| formula | symmetry | case | method | remark | result |
|---|---|---|---|---|---|
| Ge | - | copper interstitial defect (Cu_i), in the growth that favours it most, with chemical potentials relative to the elements of 0 eV for Cu | r2SCAN with HSE06 band edges + a hydrogenic model with r2SCAN's band mass | an unsure finite-size correction; a lower state may be missing; not checked against measurements | formation energy with Fermi level at valence band top (charge 0) 2.27 eV |
| orthorhombic HfO2 | Pca2_1, No. 29 | palladium interstitial defect (Pd_i), in the growth that favours it most, with chemical potentials relative to the elements of 0 eV for Pd | r2SCAN with HSE06 band edges | a lower state may be missing; not checked against measurements | formation energy with Fermi level at valence band top (charge -3) 20.31 eV; formation energy with Fermi level at valence band top (charge -4) 25.81 eV; formation energy with Fermi level in mid gap 5.56 eV |